First-principles data

With SCAN, we obtain for AuBiOSe [No. 129] (remark: doubtful: it includes the strain energy of another functional's geometry) an E_f of -0.5 eV atom⁻¹.
Calculations on Hf4CN2 [No. 139] with SG4 yield an E_f of -1.4 eV atom⁻¹.
Calculations on MgMoRuIr [No. 216] with DFT-LDA yield an E_f of -0.1 eV atom⁻¹.
Calculations on Zr2Pt [Immm] with MS-PBEl (remark: doubtful: it includes the strain energy of another functional's geometry) yield an E_f of -0.8 eV atom⁻¹.
Calculations on Ti4Fe [No. 87] with PET-OMat-S (machine-learned potential) yield an E_f of -0.2 eV atom⁻¹.
With r²SCAN+D3(BJ), we obtain for LiCa2BiO [No. 123] an E_f of -1.9 eV atom⁻¹.
Calculations on W4Ni3 [No. 191] with DFT-LDA (remark: doubtful: it includes the strain energy of another functional's geometry) yield an E_f of 0.0 eV atom⁻¹.
With HSE06 hybrid DFT, we obtain for NbVW2 [P4/mmm] an E_f of 0.0 eV atom⁻¹.